DFT results

| Formula | Case | Method | Remark | Result |
|---|---|---|---|---|
| amorphous SiO₂ with 4.1 OH/nm² | reaction O-H* + O-Cu(acac)* → (O)2Cu* + Hacac (later ligand exchange; following O-H* + Cu(acac)2 → O-Cu(acac)* + Hacac; the grafted Cu is bonded to one O and one OH of the surface), 1.45 nm² surface cell | rev-vdW-DF2//r2SCAN+rVV10 | r2SCAN+rVV10 missed its lab check on barriers; may be largely strain; one patch of a glass that a learned potential made | E_act 0.80 eV; reverse barrier height with respect to the products in their adsorbed state 0.03 eV; overall activation energy, largest rise from any state to a later one, with desorption included 1.69 eV |
| Si | substitutional Sr (Sr_Si), 1E20 defects/cm3, defect charge +1 e, 1 unpaired e⁻, Sr relaxed away from the ideal site, free-carrier scattering not included | HSE06 (partly with r2SCAN force constants) + T-matrix and Boltzmann transport | the same calculation in r2SCAN missed its lab check on dopants that give free carriers; leaves out scattering by the defect's spin or reorientation; rough, as its spin state depends on the k-points; rough, as an atom is too loosely held to be harmonic | κ_lat at 300 K with boundary scattering (L = 20 nm) 11.5 W/(m K); κ_lat at 300 K with boundary scattering (L = 100 nm) 19.0 W/(m K); κ_lat at 300 K with boundary scattering (L = 1000 nm) 25.0 W/(m K) |
| m-HfO₂ | Cu–N defect pair (Cuᵢ–N_O), charge +1, spin 1/2, on the O site with 3 Hf at a mean 2.08 Å, about C1 symmetry, nucleus: Hf with 6 O at 2.05 to 2.25 Å, 1 N at 2.10 Å and 1 Cu at 2.52 Å, 2.52 Å from the atom with the most spin | HSE06 | - | N↑ − N↓ in the atom's Voronoi cell 0.000 electrons; d-orbital spin population in the atom's PAW sphere 0.001 electrons |
| amorphous Al₂O₃ bearing 7.2 fluorine atoms per square nanometer | F atom (bonded to C; one of 6 alike) of intact adsorbed hexafluoroacetylacetone (enol), coverage = 0.90/nm2 | PBEsol ΔSCF on r2SCAN+rVV10 geometries | its lab check passed, but had no case like this; one small patch, and a learned potential made the glass; the surface is metastable, as it has a lower form | F 1s core ionization energy (relative to the vacuum level of the surface with no adsorbate, calibrated using one experimental peak) 694.59 eV |
| La,Cl-codoped polar orthorhombic ZrO₂ (Pca2₁) with La on 3.12% of cation sites and Cl on 1.56% of anion sites | zero stress, one Zr₃₁LaO₆₃Cl SQS supercell, coherent switching, oxygen moving across the cation planes, Pbcm pathway | r2SCAN+rVV10 | this method missed its lab check; real films switch at far lower fields | intrinsic coercive field for forward switching, from the steepest slope of the energy path 13.9 MV/cm; intrinsic coercive field for backward switching, from the steepest slope of the energy path 12.8 MV/cm |